Calculated properties

When the reaction CH3CH2I* → CH3CHI* + H* on Ru(0001) precovered with 1.3 COD per nm² (1.59 nm² cell, cod: 1,5-cyclooctadiene) is calculated with harmonic transition-state theory on optB88-vdW//rev-vdW-DF2 (remark: the same calculation in rev-vdW-DF2 missed its lab check on clean surfaces' barriers; a lower path, on which other bonds change too, may exist; any barrier to entering the layer is left out; may be too fast, as any rise to the separated fragments isn't counted; a reactant or product has no intact minimum; further bonds break past the saddle), the decadic logarithm of the reactive sticking coefficient at 300 °C in the absence of blocking by the layer is -0.5. We ran harmonic transition-state theory on RPBE//rev-vdW-DF2 on the reaction Mo(PhMe)2* → Mo(cyclo[C(CH2)CHCHCHCHCH])(PhMe)* + H* on Mo(110) precovered with 9.1 NH per nm² (in-plane cell area 1.75 nm²) (remark: the layer has a lower arrangement that the search missed; the barrier may be too high, as the path starts above the reactants' lowest state; the layer rearranges into a higher form than its reference, and a lower one may exist; any barrier to entering the layer is left out; may be too fast, as any rise to the separated fragments isn't counted) and found that its decadic logarithm of the reactive sticking coefficient at 300 °C in the absence of blocking by the layer is -27.0. When the reaction HI* → H* + I* on Rh(111) precovered with 2.5 Me-amd per nm² (1.57 nm² cell, Me-amd: N,N'-dimethylacetamidinate) is calculated with harmonic transition-state theory on RPBE//rev-vdW-DF2 (remark: any barrier to entering the layer is left out; the saddle is mainly another motion than the bond's breaking), the decadic logarithm of the reactive sticking coefficient at 300 °C in the absence of blocking by the layer is -5.3. When the elementary step CH3CH2OH* → CH3CH2O* + H* on the Ir(111) surface precovered by 2.5 Me-amd nm⁻² (1.61 nm² cell, Me-amd: N,N'-dimethylacetamidinate) is calculated with harmonic transition-state theory on r²SCAN+rVV10//rev-vdW-DF2 (remark: the same calculation in rev-vdW-DF2 missed its lab check on clean surfaces' barriers; any barrier to entering the layer is left out), the decadic logarithm of the reactive sticking coefficient at 300 °C in the absence of blocking by the layer is -1.0. When F loss from WOF4* to give WOF3* and F* on the Si-terminated (112) facet of tetragonal-phase WSi2 already carrying 6.4 Cl adatoms per nm² (in-plane cell area 1.24 nm²) is calculated with harmonic transition-state theory on optB88-vdW//rev-vdW-DF2 (remark: the same calculation in rev-vdW-DF2 missed its lab check on clean surfaces' barriers; the layer has a lower arrangement that the search missed; the surface itself rearranges; may include a further rebuilding of the surface; may be too fast, as any rise to the separated fragments isn't counted), the decadic logarithm of the reactive sticking coefficient at 300 °C in the absence of blocking by the layer is -5.4. When the elementary step Si2Cl6* → 2 SiCl3* on a TaSi2(10-12) slab with Si termination and 6.5 CH3/nm² precoverage (in-plane cell area 1.53 nm²) is calculated with harmonic transition-state theory on RPBE//rev-vdW-DF2 (remark: the surface itself rearranges; the barrier may be too low, as DFT didn't follow the whole path; may be too fast, as any rise to the separated fragments isn't counted), the decadic logarithm of the reactive sticking coefficient at 300 °C in the absence of blocking by the layer is -27.4. We ran harmonic transition-state theory on r²SCAN+rVV10//rev-vdW-DF2 on the reaction Al(CH3)2Cl* → Al(CH3)2* + Cl* on Al-terminated Al3Ta(110) precovered with 7.2 Br per nm² (1.4 nm² cell) (remark: the same calculation in rev-vdW-DF2 missed its lab check on clean surfaces' barriers; the layer has a lower arrangement that the search missed; the surface itself rearranges; counts from the reactant's rearranged layer; may include a further rebuilding of the surface; any barrier to entering the layer is left out; may be too fast, as any rise to the separated fragments isn't counted) and found that its decadic logarithm of the reactive sticking coefficient at 300 °C in the absence of blocking by the layer is -5.9. When the reaction SiH3CH3* → CH3* + SiH3* on Ni-terminated δ-Ni2Si(100) (axes b < a < c) precovered with 2.9 CH2CHCH2 per nm² (in-plane cell area 1.05 nm²) is calculated with harmonic transition-state theory on RPBE//rev-vdW-DF2 (remark: the barrier may be too high, as the path starts above the reactants' lowest state; the layer rearranges into a higher form than its reference, and a lower one may exist; an earlier saddle may be higher), the decadic logarithm of the reactive sticking coefficient at 300 °C in the absence of blocking by the layer is -16.3. When the reaction Co(acac)3* → Co(acac)2* + acac* on Co/Si-terminated CoSi(100) precovered with 2.6 CH3 per nm² (1.56 nm² cell, acac: acetylacetonate) is calculated with harmonic transition-state theory on RPBE//rev-vdW-DF2 (remark: the surface itself rearranges; any barrier to entering the layer is left out; DFT didn't follow the whole path; an earlier saddle may be higher; may be too fast, as any rise to the separated fragments isn't counted), the decadic logarithm of the reactive sticking coefficient at 300 °C in the absence of blocking by the layer is -32.8. When the reaction Pt(CH3)3(Cp)* → Pt(cyclo[CCHCHCHCH])(CH3)3* + H* on Si-terminated PtSi(011) (axes b < a < c) precovered with 3.8 CH3 per nm² (in-plane cell area 1.58 nm²) is calculated with harmonic transition-state theory on RPBE//rev-vdW-DF2 (remark: may be too fast, as any rise to the separated fragments isn't counted), the decadic logarithm of the reactive sticking coefficient at 300 °C in the absence of blocking by the layer is -17.9. When the surface reaction SiF3N(CH3)2* → SiF2N(CH3)2* + F* on the Si-terminated MnP-type RhSi(011) surface (axes b < a < c) is calculated with harmonic transition-state theory on rev-vdW-DF2 (remark: this method missed its lab check on barriers; the saddle is mainly another motion than the bond's breaking), the common logarithm of the reaction probability per molecule striking the surface from the gas at 300 °C is -0.6. When the dissociation of adsorbed Ni(CH2CHCH2)2 into adsorbed Ni(CH2CHCH2) and CH2CHCH2 on mixed Ni/Si-terminated NiSi(111) precovered with 7.8 nickel atoms per nm² (in-plane cell area 1.16 nm²) is calculated with harmonic transition-state theory on rev-vdW-DF2 (remark: this method missed its lab check on clean surfaces' barriers; the barrier may be far too high, as the path may not begin at the reactant's lowest pose; may be too fast, as any rise to the separated fragments isn't counted), the common logarithm of the reaction probability per molecule striking the surface from the gas at 300 °C is 0.0.